Computed values

With r²SCAN+rVV10, we obtain for Al,Cl-codoped polar orthorhombic ZrO₂ (Pca2₁) with Al on 3.12% of cation sites and Cl on 1.56% of anion sites (cell and ions relaxed to zero stress, single Zr₃₁AlO₆₃Cl SQS cell) (remark: not checked against measurements) a ⟨ε∞⟩ of 5.01.
Calculations on monoclinic HfO₂ (P21/c) alloyed with Al and V at 9.38% and 9.38% of the metal sites, respectively (cell and ions relaxed to zero stress, single Hf₂₆Al₃V₃O₆₄ SQS cell) with r²SCAN+rVV10 (remark: not checked against measurements) yield a ⟨ε∞⟩ of 4.78.
With HSE06, we obtain for polar orthorhombic (Pca21) Hf₀.₅Zr₀.₅O₂ with Pr on 6.25% of the cation sites and compensating vacancies on 1.56% of the O sites (cell and ions relaxed to zero stress, single Hf₁₅Zr₁₅Pr₂O₆₃ SQS cell) (remark: not checked against measurements) a ⟨ε∞⟩ of 4.51.
Calculations on tetragonal P42/nmc HfO₂ with Y and P substituting 3.12% and 3.12% of the cations, respectively (cell and ions relaxed to zero stress, single Hf₃₀YPO₆₄ SQS cell) with HSE06 (remark: not checked against measurements; the tetragonal cell is distorted, and is tetragonal only on average; the cell is held, and may deform if free) yield a ⟨ε∞⟩ of 4.36.
Calculations on monoclinic (P21/c) Hf₀.₅Zr₀.₅O₂ with Al on 3.12% of cation sites and H on 1.56% of anion sites (cell and ions relaxed to zero stress, single Zr₁₆Hf₁₅AlO₆₃H SQS cell) with HSE06 (remark: not checked against measurements) yield a ⟨ε∞⟩ of 4.36.
With HSE06, we obtain for tetragonal P42/nmc Hf₀.₅Zr₀.₅O₂ with Ge and Ce substituting 3.12% and 3.12% of the cations, respectively (cell and ions relaxed to zero stress, single Hf₁₅Zr₁₅GeCeO₆₄ SQS cell) (remark: not checked against measurements) a ⟨ε∞⟩ of 4.61.
With LDA, we obtain for polar orthorhombic (Pca21) Hf0.5Zr0.5O2 with Sc on 9.38% of the cation sites and P on 9.38% of the cation sites (stress-free, one quasi-random Hf13Zr13Sc3P3O64 cell) (remark: not checked against measurements) a ⟨ε∞⟩ of 5.09.
Calculations on tantalum- and nitrogen-doped tetragonal Hf₀.₅Zr₀.₅O₂ (space group P42/nmc) with Ta on 12.5% of the cation sites and N on 6.25% of the anion sites (cell and ions relaxed to zero stress, single Hf₁₄Zr₁₄Ta₄O₆₀N₄ SQS cell) with r2SCAN (remark: not checked against measurements; the tetragonal cell is distorted, and is tetragonal only on average) yield a ⟨ε∞⟩ of 5.16.
With r²SCAN+rVV10, we obtain for t-phase Hf₀.₇₅Zr₀.₂₅O₂ (P42/nmc) with 6.25% Al (cation-site basis) and 1.56% compensating O vacancies (O-site basis) (cell and ions relaxed to zero stress, single Hf₂₃Zr₇Al₂O₆₃ SQS cell) (remark: not checked against measurements; the tetragonal cell is distorted, and is tetragonal only on average; the cell is held, and may deform if free) a ⟨ε∞⟩ of 4.71.
Calculations on tetragonal P42/nmc ZrO₂ with Y and V substituting 6.25% and 6.25% of the cations, respectively (cell and ions relaxed to zero stress, single Zr₂₈Y₂V₂O₆₄ SQS cell) with r2SCAN (remark: not checked against measurements) yield a ⟨ε∞⟩ of 5.08.
With HSE06, we obtain for polar orthorhombic (Pca21) HfO2 with Mg on 3.12% of the cation sites and Mo on 3.12% of the cation sites (stress-free, one quasi-random Hf30MgMoO64 cell) (remark: not checked against measurements) a ⟨ε∞⟩ of 4.48.
Calculations on monoclinic ZrO₂ (P21/c) alloyed with Y and W at 6.25% and 3.12% of the metal sites, respectively (cell and ions relaxed to zero stress, single Zr₂₉Y₂WO₆₄ SQS cell) with r2SCAN (remark: not checked against measurements) yield a ⟨ε∞⟩ of 4.86.
Calculations on tetragonal HfO₂ (P42/nmc) in which lanthanum takes 6.25% of the metal sites by successively filling neighboring metal planes normal to the polar phase's c axis and is compensated by vacancies at 1.56% of the oxygen positions (no applied stress or strain, modeled with a Hf₃₀La₂O₆₃ cell) with HSE06 (remark: not checked against measurements; the tetragonal cell is distorted, and is tetragonal only on average) yield a ⟨ε∞⟩ of 4.42.
With r2SCAN, we obtain for tetragonal (P42/nmc) HfO2 with Sc on 6.25% of the cation sites and V on 6.25% of the cation sites (stress-free, one quasi-random Hf28Sc2V2O64 cell) (remark: not checked against measurements; the tetragonal cell is distorted, and is tetragonal only on average; the cell is held, and may deform if free) a ⟨ε∞⟩ of 4.85.
With PBEsol, we obtain for polar orthorhombic (Pca21) ZrO2 with Si on 3.12% of the cation sites and Sn on 3.12% of the cation sites (stress-free, one quasi-random Zr30SiSnO64 cell) (remark: not checked against measurements) a ⟨ε∞⟩ of 5.44.
Calculations on monoclinic (P21/c) HfO2 with Ca on 6.25% of the cation sites and Nb on 12.5% of the cation sites (stress-free, one quasi-random Hf26Nb4Ca2O64 cell) with PBEsol (remark: not checked against measurements) yield a ⟨ε∞⟩ of 5.13.
With HSE06, we obtain for aluminum- and chlorine-doped tetragonal ZrO₂ (space group P42/nmc) with Al on 6.25% of the cation sites and Cl on 3.12% of the anion sites (cell and ions relaxed to zero stress, single Zr₃₀Al₂O₆₂Cl₂ SQS cell) (remark: not checked against measurements; the tetragonal cell is distorted, and is tetragonal only on average) a ⟨ε∞⟩ of 4.61.
Calculations on polar orthorhombic (Pca21) HfO₂ with Al on 6.25% of the cation sites and W on 3.12% of the cation sites (cell and ions relaxed to zero stress, single Hf₂₉Al₂WO₆₄ SQS cell) with r²SCAN+rVV10 (remark: not checked against measurements) yield a ⟨ε∞⟩ of 4.74.
Calculations on polar orthorhombic (Pca21) Hf0.5Zr0.5O2 with C on 1.56% of the anion sites and compensating vacancies on 1.56% of the O sites (stress-free, one quasi-random Hf16Zr16CO62 cell) with r²SCAN+rVV10 (remark: not checked against measurements) yield a ⟨ε∞⟩ of 5.03.
Calculations on monoclinic (P21/c) ZrO₂ with Sc on 6.25% of cation sites and H on 3.12% of anion sites (cell and ions relaxed to zero stress, single Zr₃₀Sc₂O₆₂H₂ SQS cell) with r²SCAN+rVV10 (remark: not checked against measurements) yield a ⟨ε∞⟩ of 4.86.
Calculations on tetragonal (P42/nmc) HfO2 with Mg on 6.25% of the cation sites and compensating vacancies on 3.12% of the O sites (clamped to the polar phase's (111) plane at -2% biaxial strain, in its own lowest orientation, one quasi-random Hf30Mg2O62 cell) with r²SCAN+rVV10 (remark: not checked against measurements; the tetragonal cell is distorted, and is tetragonal only on average) yield a ⟨ε∞⟩ of 4.52.
Calculations on monoclinic Hf₀.₅Zr₀.₅O₂ (P21/c) alloyed with Y and P at 6.25% and 6.25% of the metal sites, respectively (cell and ions relaxed to zero stress, single Hf₁₄Zr₁₄Y₂P₂O₆₄ SQS cell) with PBEsol (remark: not checked against measurements) yield a ⟨ε∞⟩ of 4.90.
Calculations on tetragonal P42/nmc HfO₂ with Y and Mo substituting 12.5% and 6.25% of the cations, respectively (cell and ions relaxed to zero stress, single Hf₂₆Y₄Mo₂O₆₄ SQS cell) with HSE06 (remark: not checked against measurements; the tetragonal cell is distorted, and is tetragonal only on average) yield a ⟨ε∞⟩ of 4.47.
Calculations on Y,Cl-codoped polar orthorhombic Hf₀.₅Zr₀.₅O₂ (Pca2₁) with Y on 6.25% of cation sites and Cl on 3.12% of anion sites (cell and ions relaxed to zero stress, single Hf₁₅Zr₁₅Y₂O₆₂Cl₂ SQS cell) with r²SCAN+rVV10 (remark: not checked against measurements) yield a ⟨ε∞⟩ of 4.89.